Simulation summary

Ti4Ni3PtGe4 in P-43m was studied in PET-OMAD-S (machine-learned potential), where its transverse speed of sound in a polycrystal equals 3.175 km/s and its elastic Debye temperature equals 424.0 K. Within PBEsol, Cd2SSe3Zn2 in Amm2 is found to have a transverse speed of sound in a polycrystal of 2.004 km/s and an elastic Debye temperature of 231.5 K. Within PBEsol, barium strontium calcium oxide (BaSr2Ca2O5) in C2/m is found to have a transverse speed of sound in a polycrystal of 3.417 km/s and an elastic Debye temperature of 445.9 K. Within GFN1-xTB (tight binding), AlGa2InP3Sb in Cm is found to have a transverse speed of sound in a polycrystal of 2.551 km/s and an elastic Debye temperature of 295.3 K.